| Formula | System | Theory | Shortest interfacial Al–Ni bond, adsorbate Al to surface Ni [angstrom] | Nearest-neighbour distance from adsorbate Al to surface Al [angstrom] | Shortest interfacial C–Al bond, adsorbate C to surface Al [angstrom] | Longest Al-C bond length in the adsorbate [angstrom] |
|---|---|---|---|---|---|---|
| Al(CH3)3 adsorbed on Al/Ni-terminated NiAl(110) precovered with 0.6 iPr-amd per nm² | 1.64 nm² cell, iPr-amd: N,N'-diisopropylacetamidinate | rev-vdW-DF2 | 2.61 | 2.72 | 2.21 | 2.21 |